Calculated properties

DFT (r2SCAN) run on Ga3AlS6 (Cm, monoclinic), neutral Ga vacancy (site 3 of 3), 30 atoms per supercell finished: M_tot per cell = 1 μB, largest on-site spin moment = 0.235 μB
DFT (PBE) run on GaAlN2 (R3m, rhombohedral), Al-site Pb, site fraction 1/7 finished: M_tot per cell = 0.926 μB, largest on-site spin moment = 0.123 μB
DFT (LDA) run on ScGa2AlN4 (P-42m, tetragonal), N-site C, 12.5% C doping finished: M_tot per cell = 1 μB, largest on-site spin moment = 0.650 μB
DFT (PBEsol) run on GaAl3N4 (P-43m, cubic), N-site O, site fraction 1/16 (remark: doubtful) finished: M_tot per cell = 0.126 μB, largest on-site spin moment = 0.001 μB
WC run on Cd4SeTe3 (P3m1, trigonal), Te-site Sb (site 2 of 3), 8.33% Sb doping (remark: doubtful: the moment doesn't fit the electron count, so bands are partly filled on this k-mesh) finished: M_tot per cell = 0.555 μB, largest on-site spin moment = 0.208 μB
revTPSS run on Al2SeS (P-6m2, hexagonal), Se-site P, site fraction 1/18 finished: M_tot per cell = 1 μB, largest on-site spin moment = 0.178 μB
rev-vdW-DF2 run on In2Ga2As3Sb (P3m1, trigonal), neutral In vacancy (next to 1 As and 3 Sb), 32 atoms per supercell (remark: doubtful) finished: M_tot per cell = 0.305 μB, largest on-site spin moment = 0.036 μB
DFT (LDA) run on Zr2GeSiO8 (P-4m2, tetragonal), Zr-site Al, site fraction 1/4 finished: M_tot per cell = 1 μB, largest on-site spin moment = 0.181 μB
DFT (r2SCAN) run on L12 NiPt3, Ni-site Ru, site fraction 1/8 (remark: doubtful) finished: M_tot per cell = 13.91 μB
DFT (PBE) run on marcasite-type ruthenium ditelluride (Pnnm, orthorhombic), Ru-site Ta, site fraction 1/8 (remark: doubtful) finished: M_tot per cell = 0.211 μB, largest on-site spin moment = 0.055 μB
DFT (r2SCAN) run on Ta2Nb3VN6 (P3m1, trigonal), N-site O (site 6 of 6), 16.7% O doping (remark: doubtful: the moment doesn't fit the electron count, so bands are partly filled on this k-mesh) finished: M_tot per cell = 0.899 μB, largest on-site spin moment = 0.851 μB
DFT (LDA) run on tantalum(V) oxide (Ta2O5) (Cmmm, orthorhombic), neutral O vacancy (site 1 of 3), 28 atoms per supercell (remark: doubtful: the moment doesn't fit the electron count, so bands are partly filled on this k-mesh) finished: M_tot per cell = 1.033 μB, largest on-site spin moment = 0.362 μB